Relaxed structures from a DFT study of a free-standing 1.14 nm thick (100) film of Rh (Fm-3m); 6 atomic layers, with 6.9 Cl atoms/nm² adsorbed in an ordered layer on the top face

They can include metastable forms, forms that only their symmetry keeps from distorting, and reference structures, such as a clean host or a free molecule. Many lattices were held, and may come from another functional.

A film (1 Cl and 12 Rh atoms), relaxed in PBEsol:
13
Lattice="2.6902 2.6902 0 -2.6902 2.6902 0 0 0 24.5" pbc="T T F"
Rh -1.335 1.349 7.638
Rh -1.335 4.038 7.638
Rh -2.682 2.692 9.429
Rh 0.008 2.692 9.429
Rh -1.342 1.345 11.309
Rh -1.342 4.035 11.309
Rh -0.002 2.688 13.199
Rh 2.689 2.688 13.197
Rh 1.34 1.342 15.079
Rh 1.34 4.032 15.079
Rh -0.005 2.686 16.885
Rh 2.685 2.686 16.886
Cl 2.627 2.703 19.094

A film (1 Cl and 12 Rh atoms), relaxed in PBEsol:
13
Lattice="2.6902 2.6902 0 -2.6902 2.6902 0 0 0 24.5" pbc="T T F"
Rh 1.329 1.345 7.614
Rh 1.329 4.036 7.621
Rh -0.016 2.691 9.412
Rh 2.674 2.691 9.412
Rh 1.329 1.345 11.29
Rh 1.329 4.036 11.299
Rh -0.016 2.691 13.185
Rh 2.674 2.691 13.185
Rh 1.329 4.036 15.019
Rh 1.329 1.345 15.104
Rh -0.016 2.691 16.902
Rh 2.674 2.691 16.902
Cl 1.329 1.345 18.477

A film (1 Cl and 12 Rh atoms), relaxed in r2SCAN:
13
Lattice="2.6902 2.6902 0 -2.6902 2.6902 0 0 0 24.5" pbc="T T F"
Rh 1.329 1.345 7.544
Rh 1.329 4.036 7.553
Rh -0.016 2.691 9.366
Rh 2.674 2.691 9.366
Rh 1.329 1.345 11.259
Rh 1.329 4.036 11.278
Rh -0.016 2.691 13.186
Rh 2.674 2.691 13.186
Rh 1.329 4.036 15.032
Rh 1.329 1.345 15.142
Rh -0.016 2.691 16.946
Rh 2.674 2.691 16.946
Cl 1.329 1.345 18.62

A film (1 Cl and 12 Rh atoms, net moment 0.9 μB), relaxed in r2SCAN:
13
Lattice="2.6902 2.6902 0 -2.6902 2.6902 0 0 0 24.5" pbc="T T F"
Rh 1.329 1.345 7.543
Rh 1.329 4.036 7.551
Rh -0.016 2.691 9.365
Rh 2.674 2.691 9.365
Rh 1.329 1.345 11.258
Rh 1.329 4.036 11.278
Rh -0.016 2.691 13.186
Rh 2.674 2.691 13.186
Rh 1.329 4.036 15.034
Rh 1.329 1.345 15.139
Rh -0.016 2.691 16.946
Rh 2.674 2.691 16.946
Cl 1.329 1.345 18.626

A film (1 Cl and 12 Rh atoms), relaxed in PBEsol:
13
Lattice="2.6902 2.6902 0 -2.6902 2.6902 0 0 0 24.5" pbc="T T F"
Rh 1.315 1.328 7.634
Rh 1.311 4.018 7.634
Rh -0.032 2.671 9.425
Rh 2.658 2.676 9.425
Rh 1.312 1.328 11.307
Rh 1.315 4.018 11.307
Rh -0.032 2.681 13.201
Rh 2.658 2.666 13.201
Rh 1.322 1.328 15.072
Rh 1.304 4.018 15.072
Rh -0.032 2.703 16.909
Rh -0.032 5.333 16.909
Cl -0.032 1.328 18.796

A film (1 Cl and 12 Rh atoms), relaxed in r2SCAN:
13
Lattice="2.6902 2.6902 0 -2.6902 2.6902 0 0 0 24.5" pbc="T T F"
Rh 1.315 1.328 7.565
Rh 1.312 4.018 7.565
Rh -0.032 2.669 9.383
Rh 2.658 2.677 9.383
Rh 1.312 1.328 11.288
Rh 1.314 4.018 11.288
Rh -0.032 2.683 13.207
Rh 2.658 2.663 13.207
Rh 1.322 1.328 15.099
Rh 1.305 4.018 15.099
Rh -0.032 2.709 16.964
Rh -0.032 5.328 16.964
Cl -0.032 1.328 18.881
